DFT results

| formula | method | remark | result |
|---|---|---|---|
| a single Co adatom on one layer of pseudomorphic Cu on Pt(111) | transition-state theory on r2SCAN+rVV10 | not checked against measurements; it's partly embedded in the top layer; the added element's arrangement is assumed | jump rate per path along the easiest diffusion direction at 25 °C 2.1e+11 s⁻¹ |
| Ti adatom on Zn(0001) | transition-state theory on PBEsol with r2SCAN+rVV10's prefactor | the same calculation in r2SCAN+rVV10 missed its lab check on barriers; functionals disagree on its spin | jump rate per path along the easiest diffusion direction at 25 °C 97 s⁻¹; jump rate per path along the easiest diffusion direction at 100 °C 15000 s⁻¹; jump rate per path along the easiest diffusion direction at 250 °C 4.6e+06 s⁻¹; jump rate per path along the easiest diffusion direction at 400 °C 1.1e+08 s⁻¹ |
| a single Re adatom on Fe(100) | transition-state theory on RPBE | the same calculation in r2SCAN+rVV10 missed its lab check on barriers | jump rate per path along the easiest diffusion direction at 25 °C 22000 s⁻¹; jump rate per path along the easiest diffusion direction at 100 °C 830000 s⁻¹; jump rate per path along the easiest diffusion direction at 250 °C 5.3e+07 s⁻¹; jump rate per path along the easiest diffusion direction at 400 °C 5.3e+08 s⁻¹ |
| Hf adatom on Rh(110) | transition-state theory on PBEsol | the same calculation in r2SCAN+rVV10 missed its lab check on barriers; the adatom is metastable, as it's lower once it enters or rearranges the surface | jump rate per path along the easiest diffusion direction at 25 °C 9.7e+06 s⁻¹; jump rate per path along the easiest diffusion direction at 100 °C 1e+08 s⁻¹; jump rate per path along the easiest diffusion direction at 250 °C 1.5e+09 s⁻¹; jump rate per path along the easiest diffusion direction at 400 °C 6.6e+09 s⁻¹ |